Computed values

Q: What does HSE06 give for Al on Si's site next to O on N's site in Si2N2O (Cmc21) (charge -1, spin 1/2, about C1 symmetry, nucleus: Si with 1 O at 1.62 Å and 2 N at 1.74 to 1.75 Å, with the most spin) (remark: this charge is never the stable one; the isotropic part lacks core polarization)?
A: The principal ²⁹Si hyperfine value (smallest in size) is -857 MHz, the principal ²⁹Si hyperfine value (middle in size) is -857 MHz and the principal ²⁹Si hyperfine value (largest in size) is -1036 MHz.